{"formula": "thermal ALD of MoSi2 on Si-terminated hexagonal MoSi2(10-11) from MoH2Cp2, then SiHCl3, then H2", "case": "doses: 10 Pa for 2 s then 100 Pa for 10 s then 100 Pa for 10 s, with 5 s purges", "xc": "a mean-field microkinetic model on r²SCAN+rVV10//rev-vdW-DF2 (worse than guessing on published processes)", "remark": "this model missed its lab check; growth from the precursor alone may be false; the model has no sink for the precursor's carbon, so any that stays limits growth; some by-products' volatility is assumed; no growth of MoSi2, with solid SiC favoured; that may be false, as this functional puts deposition too far uphill", "net GPC (Mo, 300 °C) [atoms/nm²]": 0.00, "net GPC (Si, 300 °C) [atoms/nm²]": 0.00}
{"formula": "amorphous mixed oxide of indium, gallium and zinc in the atomic proportions 1:1:4", "case": "Zn atom (bonded to 4 O; 3.11 Å from the defect) at interstitial H (charge +1; as a hydroxyl; nearest metals Zn at 2.3 Å, Ga at 2.4 Å, Zn at 2.5 Å, Ga at 2.6 Å and Zn at 3.1 Å)", "xc": "DFT-r2SCAN", "remark": "such values missed their lab check; a learned potential made the glass; includes a lasting rearrangement of the glass; the sign means little, as η is near 1", "nuclear quadrupole coupling constant C_Q of ⁶⁷Zn [MHz]": 6.3, "asymmetry parameter of the nuclear quadrupole interaction": 0.94}
{"formula": "reaction AlH3(N(CH3)3)* → AlH2(N(CH3)3)* + H* on Al-terminated Al3Ti(110) precovered with 10.0 Cl per nm²", "case": "1.4 nm² cell", "xc": "harmonic transition-state theory on r²SCAN+rVV10//rev-vdW-DF2", "remark": "the same calculation in rev-vdW-DF2 missed its lab check on clean surfaces' barriers; the layer has a lower arrangement that the search missed; the surface itself rearranges; the layer rearranges into a higher form than its reference, and a lower one may exist; may include a further rebuilding of the surface; any barrier to entering the layer is left out; no saddle, and the path may rise further; may be too fast, as any rise to the separated fragments isn't counted", "base-10 logarithm of the reaction probability per incident gas molecule at 300 °C, if not blocked by the layer": -1.0}
{"formula": "non-crystalline Ga-Zn oxide of metal composition Ga:Zn = 5:1", "case": "O atom (bonded to 4 Ga; to 3 Ga without the defect; 2.94 Å from the defect) at an O vacancy with one H 2.9 Å away (charge -1; as H on metal; the missing O was bonded to 3 Ga; the metals nearest to the vacant site are Ga at 1.6 Å, Ga at 1.6 Å, Ga at 2.1 Å, Ga at 3.4 Å and Ga at 3.4 Å)", "xc": "DFT-r2SCAN", "remark": "such values missed their lab check; a learned potential made the glass; metals trap two of the electrons; the sign means little, as η is near 1", "¹⁷O quadrupole coupling constant (C_Q) [MHz]": 2.47, "asymmetry parameter of the nuclear quadrupole interaction": 0.96}
{"formula": "gaseous Co(NH2)(chd)", "case": "name: amido(1,3-cyclohexadiene)cobalt", "xc": "binary-encounter-Bethe (BEB) theory on G0W0 levels//ωB97X-D3(BJ)", "remark": "not checked against measurements; a ground state's spin is unsure", "σ_max (total electron-impact ionization) [Å²]": 22.5, "incident electron energy at maximum ionization cross section [eV]": 81}
{"formula": "c-boron nitride", "case": "vanadium dopant on a B site, net spin 0 μB at charge +2 and 1 μB at charge +1", "xc": "DFT-r2SCAN", "remark": "such barriers missed their lab check, and real ones can be far lower", "E_b,p (classical, CC diagram, q = +1 before capture) [eV]": 0.08, "Marcus barrier height for hole trapping at the defect with charge +1 [eV]": 0.08}
{"formula": "ZrO2 with the monoclinic P21/c structure, Ho acceptors on 12.5% of the cation sublattice, O-site vacancies (3.12%) providing charge compensation", "case": "stress-free, one quasi-random Zr28Ho4O62 cell", "xc": "DFT-PBEsol", "remark": "not checked against measurements", "smallest pseudocubic lattice constant [Å]": 5.174, "intermediate-length cell edge in the pseudocubic setting [Å]": 5.224, "longest pseudocubic lattice constant [Å]": 5.324}
{"formula": "interstitial O in amorphous In-Ga-Zn oxide (In:Ga:Zn = 3:2:1)", "case": "at a site where it rests at charge 0 as a peroxide ion, with O bonded to Ga at 1.89 Å, Ga at 2.06 Å, and O bonded to Ga at 2.08 Å, In at 2.15 Å, In at 2.34 Å, Fermi level at the conduction band minimum, against ½O2", "xc": "DFT-r2SCAN", "remark": "a learned potential made the glass; not checked against measurements, and a related check on crystals missed; one site in one model", "energy of formation for charge state -2 [eV]": -0.78}
{"formula": "V_P close to the coherent In0.5Ga0.5As/InP(001) heterointerface, In0.5Ga0.5As strained to InP", "case": "5.2 Å into the InP from interface 1, at a site bonded to 4 In", "xc": "TASK", "remark": "one site in one model; shallow levels aren't counted", "preferred charge state in the p-type limit (Fermi level at the In0.5Ga0.5As VBM) [e]": 1, "q(E_F = E_CBM), In0.5Ga0.5As [e]": -1}
{"formula": "adlayer of EtCp on Al-terminated Ni2Al3(10-11)", "case": "1.93 nm² cell", "xc": "optB88-vdW//rev-vdW-DF2", "remark": "not checked against measurements", "average formation energy per adsorbate at a coverage of 4.1 nm⁻², relative to gas-phase CH4 and H2 [eV]": 6.00}
{"formula": "amorphous InGaZnO4 surface model (OH coverage = 6.9 nm⁻²)", "case": "band of the O-H stretch of hydrogen-bonded OH bonded to two Zn (one mode per cell) at the reacting site after the step O-SiH3* + H2O → O-SiH2(OH)* + H2 (earlier: SiH3(NiPr2) binds at O-H and loses NiPr2 as HNiPr2), 1.2 nm² cell", "xc": "DFT-PBEsol", "remark": "one small patch, and a learned potential made the glass; the product may have lower forms", "mean bond distance of the stretching bonds [Å]": 0.987}
{"formula": "Hf(N(CH3)2)4 + CH3 → Hf(CH3NCH2)(N(CH3)2)3 + CH4 in the gas phase", "xc": "ωB97X-D3(BJ)", "Hf Hirshfeld charge (first product) [e]": 0.71, "C-H distance (new bond, second product) [Å]": 1.10, "Mayer bond index for the C-H bond formed in the second product": 1.00, "Hirshfeld charge of the carbon atom in the second product [e]": -0.17}
{"formula": "the transition state for diffusion of P into the Si-terminated C54-TiSi2(111) surface", "case": "axes a < b < c, 1.5 P atoms/nm², between its most stable site up to 2.15 Å deep and that 2.15 to 4.3 Å deep", "xc": "rev-vdW-DF2", "remark": "the clean surface is partly reconstructed; rough, as the saddle is mainly a motion of other atoms; the saddle leads to a state with a displaced host atom", "vibrational wavenumber of P in the frozen host (lower of two modes normal to the path) [cm^-1]": 331, "frozen-host vibration frequency of the phosphorus atom for the harder of its two modes transverse to the path [cm^-1]": 341}
{"formula": "amorphous Al2O3 on amorphous InGaZnO4", "case": "O atom (bonded to 2 Ga at 1.88 to 1.89 Å and 1 Zn at 1.94 Å; 3.2 Å from the defect's centre; 1.1 Å into the amorphous InGaZnO4 from the interface) at an O vacancy with added S (charge 0; 0.3 Å into the amorphous Al2O3 from the interface) in a stack", "xc": "PBEsol ΔSCF on HSE06 geometries", "remark": "atoms' shifts narrowly missed their lab check; one small model of the interface; includes a wider rearrangement of the stack", "oxygen 1s binding energy minus its average over the interior of the amorphous InGaZnO4 lacking the defect [eV]": -0.54, "ΔE_init(O 1s) relative to the mean binding energy inside defect-free a-InGaZnO4 [eV]": -0.82, "final-state term in ΔE_B(O 1s), taking the interior mean of the defect-free amorphous InGaZnO4 as zero [eV]": 0.28}
{"formula": "wurtzite AlN with Ti on 2.08% of the cation sites and C on 2.08% of the anion sites", "case": "stress-free, one quasi-random Al47TiCN47 cell, uniform polarization reversal through the layered hexagonal structure", "xc": "HSE06 on r²SCAN+rVV10 geometries", "theoretical energy band gap (at the transition state) [eV]": 3.5}
{"formula": "thermal Mo ALD on Mo(111) from cyclopentadienylmolybdenum dicarbonyl nitrosyl followed by O3", "case": "doses: 10 Pa for 2 s then 100 Pa for 10 s, with 5 s purges", "xc": "a mean-field microkinetic model on optB88-vdW//rev-vdW-DF2 (worse than guessing on published processes)", "remark": "this model missed its lab check; the growth of metal is probably false, as such processes give oxides; the precursor already loosens a ligand as it lands; the model has no sink for the precursor's carbon, so any that stays limits growth; saturation is unsure, as dense layers rebuild the surface; no growth of Mo, with solid MoO2 favoured; that may be false, as this functional puts deposition too far uphill", "net GPC (Mo, 100 °C) [atoms/nm²]": 0.00, "net GPC (Mo, 200 °C) [atoms/nm²]": 0.00}
{"formula": "a-Si3N4 with 4.3 NH2/nm² and 4.3 NH/nm²", "case": "etch step (*N)2(*NH)SiF + HF(g) + NH3(g) → (*N)2SiF2 + *NH2 + NH3(g) (HF breaking the Si-N back bond (to *NH), with NH3 as the proton's relay), at the Si that starts bonded to F at 1.61, N at 1.70, N at 1.78 and N at 1.82 Å, whose 1.70 Å bond breaks, 1.16 nm² cell", "xc": "r²SCAN+rVV10", "remark": "not checked against measurements; a proton is already shared or passed in the adsorbed state; one patch of a glass that a learned potential made; one site of one small amorphous model; the surface is metastable, as it has a lower form", "E_coads (both molecules before reaction, negative when bound) [eV]": -1.61}
{"formula": "O vacancy with added F near the interface of monoclinic HfO2(001) on amorphous SiO2", "case": "0.8 Å into the monoclinic HfO2 from interface 2", "xc": "DFT-r2SCAN", "remark": "one site in one model; includes a wider rearrangement of the stack; not checked against measurements", "binding energy (positive if bound) relative to interstitial F 3.4 Å into the monoclinic HfO2 (Fermi level at the CBM of monoclinic HfO2) [eV]": 1.54}
{"formula": "gaseous SiBr(OMe)3", "case": "name: bromotrimethoxysilane", "xc": "binary-encounter-Bethe (BEB) theory on G0W0 levels//ωB97X-D3(BJ)", "remark": "not checked against measurements", "total electron-impact ionization cross section at 100 eV [Å²]": 20.3, "total electron-impact ionization cross section at 200 eV [Å²]": 16.3, "total electron-impact ionization cross section at 500 eV [Å²]": 9.71, "total electron-impact ionization cross section at 1000 eV [Å²]": 5.91}
{"formula": "cubic SrTiO3 (Pm-3m) with Sb/(Sb+Ti) = 6.25% (1.0×10²¹ cm⁻³)", "case": "periodic array of neutral dopants, at the undoped r2SCAN lattice, no spin-orbit coupling", "xc": "LAK on r²SCAN geometries", "remark": "not checked against measurements; forms that distort the whole host were lower", "shift of the lowest VBM sublevel (doped − undoped) [eV]": -0.191, "share of the valence-band-edge spectral weight in the lowest split level [%]": 17, "doping-induced shift of the second-lowest sublevel of the split valence band edge [eV]": -0.053, "spectral weight of the second-lowest VBM-derived level [%]": 82}
{"formula": "zinc-blende cadmium telluride", "case": "interstitial O (O_i) diffusion, path: the lowest for long-range travel, charge 0", "xc": "DFT-r2SCAN", "remark": "a rival form or path lies close; not checked against measurements", "pressure derivative of the migration barrier, dE_m/dP [Å^3]": -3.6, "strain derivative of the migration barrier for biaxial strain in the (001) plane (tensile positive), minimum over orientations [meV/%]": -12, "dE_m/dε for in-plane biaxial strain, (001) plane (ε > 0 in tension, max. over orientations) [meV/%]": 41, "minimum strain derivative of the migration barrier over orientations, uniaxial stress along [110] (tensile strain positive) [meV/%]": -6, "largest (most positive) strain coefficient of the migration energy among orientations, under uniaxial tension along [110] [meV/%]": 28}
{"formula": "O in bcc W (at the Σ13 (510)[001] STGB)", "case": "interstitial, 3.91 solute atoms per nm²", "xc": "LAK + Landauer transport", "remark": "the same calculation in r2SCAN missed its lab check on pure metals' clean boundaries; may not be converged", "change in specific resistance relative to the clean grain boundary [fΩ m²]": 0.928, "RA [fΩ m²]": 1.79, "electron reflection coefficient R (mean) [%]": 58.1, "Landauer–Büttiker conductance per unit area [×10¹⁵ S/m²]": 0.3256}
{"formula": "single Co atom adsorbed on clean WC(0001) with W as the outermost layer", "xc": "transition-state theory on rev-vdW-DF2 with r²SCAN+rVV10's prefactor", "remark": "the same calculation in r2SCAN+rVV10 missed its lab check on barriers", "single-path hopping rate in the most favorable direction at 25 °C [s⁻¹]": 67000, "single-path hopping rate in the most favorable direction at 100 °C [s⁻¹]": 2.4e+06, "single-path hopping rate in the most favorable direction at 250 °C [s⁻¹]": 1.4e+08, "single-path hopping rate in the most favorable direction at 400 °C [s⁻¹]": 1.3e+09}
{"formula": "PbZrO3", "sg": "Pbam", "case": "interstitial Ru", "xc": "DFT-HSE06", "remark": "a lower state may be missing; a charge may not be stable; a further charge may be stable; this method missed its lab check", "lowest stable charge state q [e]": -4}